First-principles data

C6H2Br4 (P21/c), on the lattice of C6H2Cl4
functional: LDA
calculated energy band gap: 3.04 eV

cubic ScN
functional: PBEsol+SOC
calculated energy band gap: 0.00 eV
experimental value: band gap = 0.9 eV

H4MnP3NS6 (R3)
functional: HSE06
calculated energy band gap: 3.12 eV

Ta2Nb4As3Bi3 (Cm)
functional: WC
calculated energy band gap: 0.00 eV

AlFe4VSi2 (R3m)
functional: v2-sregTM
calculated energy band gap: 0.00 eV

Zn2Cd2SeTe3 (Fmm2), Fmm2 order
functional: r2SCAN
calculated energy band gap: 1.22 eV

CuTeBiSe (R3m)
functional: HSE06
remark: doubtful: two programs disagree under PBEsol
calculated energy band gap: 1.14 eV

Zn2Hg2SSe3 (P3m1)
functional: ωB97X
calculated energy band gap: 5.10 eV

ordered Ta0.5Nb0.5B2 (Cmmm)
functional: HSEsol+SOC
calculated energy band gap: 0.00 eV

RhNiCo2W2 (C2), +0.8% biaxial strain in the (001) plane
functional: optB88-vdW
calculated energy band gap: 0.00 eV

CuGeAsSe (R3m)
functional: r2SCAN
calculated energy band gap: 0.00 eV

Ga4In3Sb3As4 (R3m), -2% biaxial strain in the (10-10) plane
functional: HSE06
calculated energy band gap: 0.00 eV

1T-TiSeS (P3m1)
functional: SCAN+rVV10
calculated energy band gap: 0.00 eV

SnCdAg2Te4 (I-42m), +1% uniaxial strain along [001]
functional: M11
calculated energy band gap: 4.51 eV

MoRe2Te6 (C2/m), at 8 GPa
functional: HLE17
calculated energy band gap: 0.00 eV

C20H10N2 (P-1), at 4 GPa
functional: GW (G₀W₀@HSE06)
calculated energy band gap: 2.06 eV

Mg2GeO4 (Fd-3m), at 10 GPa
functional: HSE06
calculated energy band gap: 5.70 eV
experimental value: Mg2GeO4 (spinel, Fd-3m): optical gap = 5.1 eV (film, spectroscopic ellipsometry)

V2MgO2F8 (C2/m), at 1 GPa
functional: DD-RSH-CAM
calculated energy band gap: 9.30 eV

NiIrHf (Cmcm)
functional: HSE06
calculated energy band gap: 0.00 eV

NiCs2TeO6 (P-3m1), at 12 GPa
functional: HSE06
calculated energy band gap: 3.23 eV

ordered Zr0.5Ti0.5Si2 (P-1), +1.5% shear strain between [100] and [010]
functional: N12-SX
calculated energy band gap: 0.00 eV

ZnTe, +1.2% shear strain between [110] and [001]
functional: HSE06
calculated energy band gap: 2.11 eV
experimental value: unstrained ZnTe (F-43m): band gap = 2.2 eV (approximate)

Fr2AsOF5 (I4mm), at 4.5 GPa
functional: r2SCAN+D3(BJ)
calculated energy band gap: 3.91 eV

CuAg2PO4 (P1), -0.8% uniaxial strain along [001]
functional: ωB97X
calculated energy band gap: 6.70 eV